Computed values

With HSE06, we obtain for Ag2 Cu3 Ni1 [P-3m1, no. 164] (+1% uniaxial strain along [0001]) (remark: without LO-TO splitting) a top optical phonon of 247 cm-1.

With r2SCAN, we obtain for Al2NP [Pmn21] (remark: without LO-TO splitting) a top optical phonon of 641 cm-1.

Calculations on titanium orthosilicate [C2221, no. 20] with PBEsol (remark: without LO-TO splitting) yield a top optical phonon of 1137 cm-1.

Calculations on Ca2 Hg1 Rh2 [Immm, no. 71] (on the lattice of Ca2Rh2Zn) with PBEsol (remark: without LO-TO splitting) yield a top optical phonon of 251 cm-1.

Calculations on Al1 Co2 Si2 [P-3m1, no. 164] (+3% biaxial strain in the (0001) plane) with PBEsol (remark: without LO-TO splitting) yield a top optical phonon of 449 cm-1.

With PBEsol, we obtain for Ba4 O1 P2 [Cmce, no. 64] (-1% biaxial strain in the (001) plane) (remark: without LO-TO splitting) a top optical phonon of 386 cm-1.

With PET-MAD-S 1.6 (machine-learned potential), we obtain for Al1 Au1 Hf1 [F-43m, no. 216] (remark: without LO-TO splitting) a top optical phonon of 251 cm-1.

Calculations on Pb2SeTe [Pmm2] (+2.4% uniaxial strain along [010]) with PBEsol (remark: without LO-TO splitting) yield a top optical phonon of 84 cm-1.

With PBEsol, we obtain for As1 Hg1 Sb1 [R3m, no. 160] (remark: without LO-TO splitting) a top optical phonon of 201 cm-1.

Calculations on Cr1 Ti2 [Cmcm, no. 63] (-2.4% uniaxial strain along [010]) with PBEsol (remark: without LO-TO splitting) yield a top optical phonon of 279 cm-1.

Calculations on cubic calcium metasilicate perovskite (+1% uniaxial strain along [001]) with r2SCAN (remark: without LO-TO splitting) yield a top optical phonon of 746 cm-1.

With PET-OMat-S (machine-learned potential), we obtain for Li2ZrP2 [P-3m1] (remark: without LO-TO splitting) a top optical phonon of 418 cm-1.

Calculations on Al2 P4 Si1 Zn1 [I-42m, no. 121] (on the lattice of ZnGa2SiP4) with PBEsol (remark: without LO-TO splitting) yield a top optical phonon of 478 cm-1.

With HISS+SOC, we obtain for silver tetraiodozincate [I-4, no. 82] (remark: without LO-TO splitting) a top optical phonon of 177 cm-1.

Calculations on In3 Zr4 [P6/mmm, no. 191] with MACE-MPA-0 (machine-learned potential) (remark: without LO-TO splitting) yield a top optical phonon of 207 cm-1.

Calculations on In1 O4 W1 [Cmmm, no. 65] (+1% biaxial strain in the (001) plane) with PBEsol (remark: without LO-TO splitting) yield a top optical phonon of 763 cm-1.